* NH2 adsorbed on the Ru(0001) surface precovered with 5.9 × 10^14 O atoms/cm², supercell area of 1.02 nm²: rev-vdW-DF2 (remark: this method missed its lab check on clean surfaces) formation energy relative to NH3(g) and H2(g) -0.51 eV, change in adsorption energy relative to the clean surface (positive = weaker binding) 0.23 eV
* fluorine-on-oxygen substitutional defect in InGaZnO4 (amorphous), replacing O that was bonded to Zn at 1.92, 1.95 and 2.22 Å and In at 2.09 Å, Fermi energy at the conduction band edge, with respect to ½F2 and ½O2: HSE (remark: a learned potential made the glass; not checked against measurements; one site in one model) formation energy of the defect in the +1 charge state -1.10 eV
* N adatom on Rh(111) precovered with 7.0 Cl atoms per nm², supercell area of 1.01 nm²: rev-vdW-DF2 (remark: this method missed its lab check on clean surfaces) formation energy relative to NH3(g) and H2(g) 1.34 eV, change in adsorption energy relative to the clean surface (positive = weaker binding) 0.99 eV
* NiO(EtCp) adsorbed on Ni(111): optB88-vdW//rev-vdW-DF2 (remark: the same calculation in rev-vdW-DF2 missed its lab check) formation energy referenced to solid Ni and gas-phase CH4, H2O and H2 6.07 eV
* single water molecule incorporated molecularly or as two hydroxyl groups in amorphous indium gallium zinc oxide (In:Ga:Zn = 1:1:4), at a site beside a void where it rests at charge 0 as two hydroxyls, with O bonded to Zn at 2.06 Å, Zn at 2.07 Å, Zn at 2.14 Å, and O bonded to Ga at 2.02 Å, Zn at 2.03 Å, Zn at 2.24 Å, Fermi level at the conduction band minimum, against water vapour: DD-PBE0 (remark: a learned potential made the glass; not checked against measurements, and a related check on crystals missed; without dispersion; one site in one model) formation energy of the defect in the 0 charge state -0.97 eV
* interstitial H near the interface of SiO2 on the polar faces of 4H-SiC, 1.5 Å into the amorphous SiO2 from interface 2, the C face, (000-1), of 4H-SiC against SiO2, bonded to 2 O at charge +1, bonded to 1 O at charge -1, Fermi level at the VBM of 4H-SiC, against H2 molecules: HSE (remark: one site in one model; not checked against measurements) formation energy, charge state +1 -1.03 eV
* interstitial O in amorphous In-Ga oxide (In:Ga = 3:1), at a site where it rests at charge 0 as a peroxide ion, with O bonded to Ga at 1.95 Å, In at 2.22 Å, and O bonded to Ga at 1.93 Å, In at 2.33 Å, Fermi level at the conduction band minimum, against ½O2: DD-PBE0 (remark: a learned potential made the glass; not checked against measurements, and a related check on crystals missed; a single hole may be bound too weakly; one site in one model) formation energy of the defect in the -1 charge state 0.70 eV
* SiHF adsorbed on Mo(111): rev-vdW-DF2 (remark: this method missed its lab check; some starts fell apart, so it may be short-lived) formation energy E_f with respect to gaseous HF, SiH4 and H2 -3.16 eV
* F-for-O substitution in amorphous In-Ga oxide with 1 In to every 2 Ga, O site with d(O–Ga) = 1.78 Å and d(O–In) = 2.05, 2.12 Å in the defect-free cell, ε_F at CBM, μ = ½E(F2) and ½E(O2): HISS (remark: a learned potential made the glass; not checked against measurements; one site in one model; includes a lasting rearrangement of the glass) formation energy of the defect in the -1 charge state -0.25 eV
* N-for-O substitution in amorphous In-Zn oxide with 5 In to every 1 Zn, O site, pre-defect bonds to In of 2.04/2.11/2.15 Å, E_F = E_C, vs. ½N2 and ½O2: HSE06 (relaxed in HSE06) (remark: a learned potential made the glass; not checked against measurements, and a related check on crystals missed; one site in one model) formation energy of the defect in the +1 charge state 5.45 eV, formation energy of the defect in the 0 charge state 4.54 eV, formation energy of the defect in the -1 charge state 4.24 eV
* AlH(CH3O)/Al3Ta(110) (Al-terminated): optB88-vdW//rev-vdW-DF2 (remark: the same calculation in rev-vdW-DF2 missed its lab check) formation energy referenced to solid Al and gas-phase CH4, H2O and H2 -0.83 eV
* oxygen interstitial (O_i) in amorphous Ga-Zn oxide with Ga:Zn = 5:1, at a site where it rests at charge 0 as a peroxide ion, with O bonded to Ga at 1.87 Å, and O bonded to Ga at 1.87 Å, Ga at 2.11 Å, Fermi level at the conduction band minimum, against ½O2: DD-PBE0 (remark: a learned potential made the glass; not checked against measurements, and a related check on crystals missed; a single hole may be bound too weakly; one site in one model; includes a lasting rearrangement of the glass) formation energy of the defect in the -1 charge state -0.69 eV
* amorphous In-Zn-O (In:Zn = 1:1) containing one interstitial O2 molecule, at a site beside a void where it rests at charge 0 as a triplet O2 molecule, with O bonded to In at 2.60 Å, and O bonded to Zn at 2.29 Å, Zn at 2.40 Å, Fermi level at the conduction band minimum, against O2 gas: r²SCAN (remark: a learned potential made the glass; not checked against measurements, and a related check on crystals missed; without dispersion; one site in one model) formation energy of the defect in the 0 charge state 1.26 eV
* W(110) with adsorbed CHOH: r2SCAN+rVV10//rev-vdW-DF2 (remark: the same calculation in rev-vdW-DF2 missed its lab check; some starts fell apart, so it may be short-lived) formation energy E_f with respect to gaseous CH4, H2O and H2 0.79 eV
* Co(CH3N(CH2)CH2CH2N(CH3)CH3) adsorbed on Si-terminated CoSi2(111): r2SCAN+rVV10//rev-vdW-DF2 (remark: the same calculation in rev-vdW-DF2 missed its lab check) formation energy referenced to solid Co and gas-phase CH4, NH3 and H2 4.88 eV
* adsorbed SiHI2 on Co/Si-terminated CoSi(100): optB88-vdW//rev-vdW-DF2 (remark: the same calculation in rev-vdW-DF2 missed its lab check) formation energy E_f with respect to gaseous HI, SiH4 and H2 -3.66 eV
* (CH3)3CNH/MoSi2(110) (tetragonal phase, Mo/Si-terminated): rev-vdW-DF2 (remark: this method missed its lab check) formation energy E_f with respect to gaseous CH4, NH3 and H2 1.62 eV
* Al(CH3)2Cp adsorbed on Al/Rh-terminated RhAl(110): RPBE//rev-vdW-DF2 (remark: the same calculation in rev-vdW-DF2 missed its lab check) formation energy (against Al(CH3)2Cp(g)) -0.51 eV, formation energy with Al(s), CH4(g) and H2(g) as reference states 7.30 eV
* interstitial O2 molecule in amorphous In-Ga-Zn oxide (In:Ga:Zn = 3:2:1), void-adjacent site, q = 0 geometry: triplet O2, d(O–In) = 2.63 Å, no metal bond on the second O, E_F = E_CBM, referenced to gas-phase O2: HSE06 (relaxed in HSE06) (remark: a learned potential made the glass; not checked against measurements, and a related check on crystals missed; without dispersion; one site in one model) formation energy of the defect in the 0 charge state 1.00 eV, formation energy of the defect in the -1 charge state -0.06 eV, formation energy of the defect in the -2 charge state -0.27 eV
* O* on Ir(211) with 7.7 pre-adsorbed O* per nm², supercell area of 1.82 nm²: r2SCAN+rVV10//rev-vdW-DF2 (remark: the same calculation in rev-vdW-DF2 missed its lab check on clean surfaces) formation energy relative to H2O(g) and H2(g) 1.08 eV
* Pt(MeCp) adsorbed on Si-terminated PtSi(011) (axes b < a < c): optB88-vdW//rev-vdW-DF2 (remark: the same calculation in rev-vdW-DF2 missed its lab check) formation energy with Pt(s), CH4(g) and H2(g) as reference states 5.26 eV
* an O vacancy near the interface of amorphous Al2O3 on amorphous InGaZnO4, 5.1 Å into the amorphous Al2O3 from interface 2, at a site bonded to 3 Al, Fermi level at the VBM of amorphous InGaZnO4, against O2 molecules: HSE (remark: one site in one model; not checked against measurements) formation energy, charge state +1 2.87 eV, formation energy, charge state 0 5.97 eV
* Me-amd adsorbed on Ni/Si-terminated NiSi(010) (axes b < a < c), Me-amd: N,N'-dimethylacetamidinate: optB88-vdW//rev-vdW-DF2 (remark: the same calculation in rev-vdW-DF2 missed its lab check) formation energy E_f with respect to gaseous CH4, NH3 and H2 2.08 eV
* amorphous In-Ga-O (In:Ga = 1:5) containing one interstitial O2 molecule, at a void-edge site hosting molecular O2 (S = 1) at q = 0, neither O coordinated to a metal, E_F = E_C, O2 gas reference: r²SCAN (remark: a learned potential made the glass; not checked against measurements, and a related check on crystals missed; without dispersion; one site in one model) formation energy of the defect in the 0 charge state 0.78 eV